DFT results

## RuO4 on OH/H-terminated Ge(100)-(2×1), one of each per dimer, with the OH groups all on one side of the dimer row, intact molecule, surface coverage 0.78 nm^-2
r2SCAN+rVV10 results
remark: the gap nearly closes, so it's sensitive to the cell and method; at best metastable, as a reacted form is lower in r2SCAN+rVV10
deformation energy of the surface: 0.04 eV
deformation energy of the adsorbate: 0.09 eV
interaction energy of the deformed adsorbate and surface: -0.94 eV
nonlocal dispersion term of the adsorption energy: -0.32 eV
zero-point energy change on adsorption: 0.01 eV
highest harmonic wavenumber of the adsorbate: 960 cm-1

## SiH3(NiPr2) on unpassivated hexagonal La2O3(0001), intact molecule, surface coverage 0.83 nm^-2
r2SCAN+rVV10 results
deformation energy of the surface: 0.38 eV
deformation energy of the adsorbate: 2.01 eV
interaction energy of the deformed adsorbate and surface: -3.54 eV
nonlocal dispersion term of the adsorption energy: -0.58 eV